Computed values

Compound, Space group, Case, Theory, Remark, Result
Cu1 Ga3 Yb1(010) surface, C2/m, Cu1 Ga3 Yb1 termination above Cu1 Ga3 Yb1, r2SCAN meta-GGA, -, half the trace of the surface stress tensor (tensile positive) 1.8 N/m
Bi12 O20 Sn1, I23, "tin vacancy defect, in the growth that favours it most", r²SCAN with HSE06 band edges, -, formation energy E_f of the defect with charge +3 for a Fermi level at the top of the valence band -0.52 eV; formation energy E_f of the defect with charge +1 for a Fermi level at the top of the valence band 1.73 eV; formation energy E_f of the defect with charge 0 for a Fermi level at the top of the valence band 3.06 eV; formation energy E_f of the defect with charge -1 for a Fermi level at the top of the valence band 4.44 eV; formation energy E_f of the defect with charge -2 for a Fermi level at the top of the valence band 6.28 eV; formation energy E_f of the defect with charge -4 for a Fermi level at the top of the valence band 8.30 eV
NiSO4, Cmcm, "(112) surface, ending in O over O and O, from the bulk band edges", HSE06 hybrid DFT, -, E_vac − E_CBM 4.10 eV
B4 S7 Sr1(110) surface, Pmn21, B termination above S, r2SCAN meta-GGA, -, "shift of the outer B atoms toward the vacuum, relative to the slab midplane -0.44 Å"
zinc-blende GaSb, F-43m, interstitial Sb, r²SCAN+rVV10 with HSE06 band edges, -, ε(1+/0) − E_v 0.14 eV; E_c − ε(1+/0) 0.73 eV; ε(0/1−) − E_v 0.71 eV; E_c − ε(0/1−) 0.16 eV
Bi2 O21 S6, P-1, -, r²SCAN+rVV10, -, ΔH_f -1.41 eV per atom
Cd1 O1, Fm-3m, "silver atom occupying a cadmium lattice site, in the growth that favours it most", r²SCAN with HSE06 band edges, further charges may be stable, formation energy ΔE_f with the Fermi level at the center of the bandgap 0.72 eV
Ag7TaS6, Pc, "Cl on S's site, site 2a at 0.94 0.25 0.36, in the growth that favours it most", r²SCAN with HSE06 band edges, -, formation energy ΔE_f with the Fermi level at the center of the bandgap 0.64 eV